DFT results

Q: What does r2SCAN meta-GGA give for Bi2WO6 (C2/m) (-4.5% uniaxial strain along [010], other dimensions held)?
A: The mean distance to the nearest neighbour is 2.030 Å, the shortest distance from W to its first shell of neighbours is 1.768 Å and the longest distance from W to its first shell of neighbours is 2.267 Å.

Task: estimate the r2SCAN meta-GGA result for cubic Hf4BO3 (Pm-3m, No. 221) (at the lattice parameters of Hf4BN3).
Answer: mean distance to the nearest neighbour 2.291 Å and mean distance from the O site to its 6 nearest neighbours 2.291 Å

Task: estimate the HSE06 hybrid DFT result for tetragonal Rb2SbSeCl5 (I4mm, No. 107) (strained +1.12% in shear between [110] and [001]).
Answer: mean distance to the nearest neighbour 2.714 Å, shortest distance from Cl to its first shell of neighbours 2.454 Å and longest distance from Cl to its first shell of neighbours 2.457 Å

Task: estimate the r2SCAN meta-GGA result for rhombohedral In3GaBP5 (R3m, No. 160) (at the lattice parameters of In3GaBAs5).
Answer: mean distance to the nearest neighbour 2.412 Å and mean distance from the P site to its first shell of neighbours 2.520 Å

Task: estimate the HSE06 hybrid DFT result for triclinic In3Ga3NP4As (P1, No. 1) (+1.5% equibiaxial strain in (010), other strain components zero).
Answer: mean distance to the nearest neighbour 2.273 Å, shortest distance from Ga to its first shell of neighbours 1.980 Å and longest distance from Ga to its first shell of neighbours 2.431 Å

Q: What does HSE06 hybrid DFT give for LaY2Sc3O9 (Cm) (on the lattice of LaY2Lu3O9)?
A: The mean distance to the nearest neighbour is 2.151 Å and the mean distance from the Sc site to its 6 nearest neighbours is 2.263 Å.

Q: What does rVV10 give for trigonal V2Pt2Se5Te3 (P3m1, No. 156) (at the lattice parameters of Ta2Pt2Se5Te3)?
A: The mean distance to the nearest neighbour is 2.633 Å and the mean distance from the V site to its 6 nearest neighbours is 2.677 Å.

Q: What does r2SCAN meta-GGA give for tetragonal intermetallic V5Ir4Pd (P4/mmm, No. 123) (at the lattice parameters of Nb5Ir4Pd)?
A: The mean distance to the nearest neighbour is 2.762 Å and the mean distance from the V site to its 12 nearest neighbours is 2.826 Å.

Q: What does r²SCAN+D3(BJ) give for trigonal Zr2Pt2Se7Te (P3m1, No. 156) (strained +3.6% in shear between [1-100] and [11-20])?
A: The mean distance to the nearest neighbour is 2.608 Å, the shortest distance from Te to its first shell of neighbours is 2.606 Å and the longest distance from Te to its first shell of neighbours is 2.621 Å.

Task: estimate the r2SCAN meta-GGA result for MgAgZn2Te4 (Ama2) (on the lattice of MgAgZn2Se4).
Answer: mean distance to the nearest neighbour 2.580 Å and mean distance from the Te site to its 4 nearest neighbours 2.712 Å

Task: estimate the HSE06 hybrid DFT result for rhombohedral sodium indium bismuth iodide (Na2InBiI6) (R3, No. 146) (+1% equibiaxial strain in (0001), other strain components zero).
Answer: mean distance to the nearest neighbour 3.165 Å, shortest distance from In to its first shell of neighbours 3.445 Å and longest distance from In to its first shell of neighbours 3.510 Å

Task: estimate the r2SCAN meta-GGA result for hexagonal intermetallic WCu5 (P-62m, No. 189) (at the lattice parameters of WNi5).
Answer: mean distance to the nearest neighbour 2.493 Å and mean distance from the Cu site to its 12 nearest neighbours 2.512 Å

Task: estimate the r2SCAN meta-GGA result for CuCdGe2As4 (I-4) (+2.4% biaxial strain in the (001) plane, other dimensions held).
Answer: mean distance to the nearest neighbour 2.467 Å, shortest distance from Ge to its first shell of neighbours 2.481 Å and longest distance from Ge to its first shell of neighbours 2.500 Å

Task: estimate the r2SCAN meta-GGA result for Nb3Pd4Si4 (Immm) (on the lattice of Zr3Pd4Si4).
Answer: mean distance to the nearest neighbour 2.483 Å and mean distance from the Nb site to its first shell of neighbours 2.931 Å

Task: estimate the r2SCAN meta-GGA result for monoclinic hafnium niobium cobalt germanide (HfNbCoGe2) (C2/m, No. 12) (+2% equibiaxial strain in (001), other strain components zero).
Answer: mean distance to the nearest neighbour 2.474 Å, shortest distance from Ge to its first shell of neighbours 2.308 Å and longest distance from Ge to its first shell of neighbours 2.927 Å

Q: What does r2SCAN meta-GGA give for tetragonal ZrSnSe2S2 (P-4, No. 81) (+2.4% equibiaxial strain in (110), other strain components zero)?
A: The mean distance to the nearest neighbour is 2.471 Å, the shortest distance from S to its first shell of neighbours is 2.410 Å and the longest distance from S to its first shell of neighbours is 2.428 Å.